Q: What does PET-OMat-S (machine-learned potential) give for Cu2Pd in C2/m (remark: without LO-TO splitting)?
A: The highest Γ-point phonon frequency is 234 cm-1.

Q: What does HSE06 give for LuKO2 in P63/mmc (+2.25% shear strain between [1-100] and [11-20])?
A: The theoretical minimum direct band gap is 5.298 eV, the strain energy Es is 1.922 meV per atom and the shearing stress is 1.780 GPa.